Simulation summary

## thermal ALD of TiN on N/Ti-terminated TiN(100) from Ti(N(CH3)2)2Cl2, then NH3, doses: 10 Pa for 2 s then 100 Pa for 10 s, with 5 s purges
a mean-field microkinetic model on rev-vdW-DF2 (worse than guessing on published processes) results
remark: this model missed its lab check; the model lacks some of a nitride's states, so a lack of growth may be false; growth from the precursor alone may be false; the model has no sink for the precursor's carbon, so any that stays limits growth; no growth of TiN; that may be false, as this functional puts deposition too far uphill
net N growth per cycle (400 °C): 0.048 atoms/nm²
net Ti growth per cycle (400 °C): 0.048 atoms/nm²